Calculated properties

Formula	Case	Functional	Remark	net GPC (W, 100 °C) [atoms/nm²]	net GPC (W, 300 °C) [atoms/nm²]	net GPC (W, 400 °C) [atoms/nm²]
thermal-mode ALD W on W(110) (precursor: WOF₄, co-reactant: CH₃CH(CH₃)OH)	doses: 10 Pa for 2 s then 100 Pa for 10 s, with 5 s purges	a mean-field microkinetic model on r2SCAN+rVV10//rev-vdW-DF2 (worse than guessing on published processes)	this model missed its lab check; saturation is unsure, as dense layers rebuild the surface; no growth of W; that may be false, as this functional puts deposition too far uphill	0.00	0.00	0.00